DFT results

| crystal | space group | case | method | static relative permittivity |
|---|---|---|---|---|
| Y2Zr2O5Se2 | I4/mmm | at 4 GPa | DFT-PBEsol | 16 |
| WMoS3Se | P3m1, #156 | ε_biax = -1% in the (0001) plane | PBE+D3(BJ) | 13 |